First-principles data

an O vacancy with added N near the interface of amorphous SiO2 on amorphous InGaZnO4 (model 2), 1.2 Å into the amorphous InGaZnO4 from interface 1 / DFT (r2SCAN) (remark: one site in one model; shallow levels aren't counted) / stable charge with the Fermi level at the VBM of amorphous InGaZnO4 3 e / stable charge with the Fermi level at the CBM of amorphous InGaZnO4 0.00 e